Calculated properties

At the r²SCAN level, GdTiO3 [Pnma] shows a bulk modulus of 193 GPa.
At the r²SCAN level, ordered Ga₀.₇₅Al₀.₂₅P [I4̄2m] shows a bulk modulus of 88 GPa.
According to r²SCAN, SrLaAlTiO6 [Pmmm] has a bulk modulus of 197 GPa.
According to r2SCAN+rVV10, In₂TeS₄ [I4/m] has a bulk modulus of 27 GPa.
At the r²SCAN level, Mg₅Zn₃WSi₃O₁₇ [P1] shows a bulk modulus of 88 GPa.
According to r2SCAN+rVV10, YThAsO₂ [C2/m] has a bulk modulus of 129 GPa.
According to r²SCAN, Na2ThOs4Si2P2 [P4/nmm] has a bulk modulus of 108 GPa.
According to GGA-PBEsol, Sc3Nb2Si3 [P63/mcm] has a bulk modulus of 133 GPa.